- tetragonal PtSe [P4₂/m]: WC (remark: doubtful: it includes the strain energy of another functional's geometry) enthalpy of formation -0.1 eV atom⁻¹
- AgCuIn2Te4 [I-42m], (100) surface, 12.6 Å film: LDA EA 4.9 eV
- rhombohedral GaRuSr₂ [R3m], Al_{Ga} defect, dopant: Al, 25%: AM05 average DOS within approximately ±0.4 eV of the Fermi level 0.690 states/eV per atom
- tetragonal VFr₂OF₅ [I4mm], (100) facet, 12.7-Å-thick slab: GGA-PBEsol (remark: doubtful: the cell isn't fully relaxed) EA 4.7 eV